Computed values

At the DFT (r2SCAN) level, LiScO2 [P63/mmc] shows a density of 3.48 g/cm³ and a cohesive energy of 5.83 eV/atom.

According to DFT (PBEsol), FeB-type hafnium monosilicide has a shear modulus of 102 GPa and a Young's modulus of 253 GPa.

At the r²SCAN+U+rVV10 level, CoRb3I5 [Pnma, No. 62] shows a density of 4.16 g/cm³ and an energy above competing phases of -3 meV/atom.

According to r²SCAN+DMFT at 600 K with a fixed double counting, paramagnetic, Ni6AlGe [Fm-3m] (double counting: fixed, bands: r2scan, kelvin: 600) has a paramagnet's gap by DMFT of 0.0 eV.

At the DFT (r2SCAN) level, the (11-22) face of Ca3AsP2 [P-62m, No. 189] (remark: may be polar) shows a surface energy of 0.9 J/m2.

At the DFT (r2SCAN) level, Al6Fe6Ti [Immm, No. 71] shows a magnetic moment of 0.9 μB/atom.

According to BEEF-vdW against the same mixture relaxed again, In3Tm2 [P4/m, No. 83] (compare: mixture) has an energy in BEEF-vdW above the mixture of its competing phases of 8 meV per atom.

At the r²SCAN+rVV10 level, CsS3Br2 [P-1] shows a density of 3.28 g/cm³, an energy above competing phases of 68 meV/atom and a cohesive energy of 2.81 eV/atom.